We ran DFT (PBEsol) on Rb3AgO2 in Ibam (remark: without LO-TO splitting) and found that its highest phonon wavenumber at q = 0 (without LO–TO splitting) is 432 cm-1.
When Zr4V4SiGe3 in I4mm is calculated with PET-MAD-S 1.6 (machine-learned potential), the formation energy per atom is -0.76 eV per atom.
We ran DFT (PBEsol) on Zr4In2BN in P-3m1 and found that its intrinsic resistivity at 300 K is 32.7 uOhm cm.
When HfTaTi2N4 in Pmm2 (using the HfZrTi2N4 cell parameters) is calculated with DFT (PBEsol), the electronic DOS in a window of about ±0.2 eV centered on the Fermi energy is 0.411 states/eV per atom.